Computed values

Calculations on NaSnP (space group P63mc) with r2SCAN+rVV10 yield a volume of 25 Å³/atom.
With r²SCAN, we obtain for the (112) surface plane of Sr11P6O2 (space group No. 115) (remark: may be polar) a specific surface energy of 0.7 J/m2.
With r²SCAN, we obtain for RuOs (space group P-6m2) a D_calc of 17.59 g/cm^3, a ΔE vs. competing phases of 3 meV per atom, a crystal binding energy relative to isolated atoms of 7.22 eV/atom and a DOS at the Fermi level of 0.67 per eV per atom.
Calculations on the (310) surface of NaSr4O4F (space group I4/m) with r²SCAN yield a specific surface energy of 0.6 J/m2.
Calculations on Ta3V10S24 (space group No. 8) with r²SCAN yield a D_calc of 4.36 g/cm^3, a ΔE vs. competing phases of 15 meV per atom and a crystal binding energy relative to isolated atoms of 4.96 eV/atom.
With DD-r2SCANH with spin-orbit coupling, we obtain for Ca2MgMoO6 (space group P21/c) an E_g^dir − E_g (DD-r2SCANH) of 0.06 eV.
With band alignment (HSE06, as a correction to r2SCAN+rVV10), we obtain for the (001) surface plane of KBaBi(BO3)2 (space group No. 12) (against: Si) a ΔE_c relative to Si (HSE06, lowest-energy surface) of 3.98 eV, a VBO relative to Si (HSE06, lowest-energy facet, positive for a VBM below that of Si) of -0.84 eV and a min(CBO, VBO) vs. Si (HSE06) of -0.84 eV.
With GGA-PBEsol, we obtain for the (0001) surface of ScGe2Te2 (space group R-3m) a specific surface energy of 0.1 J/m2.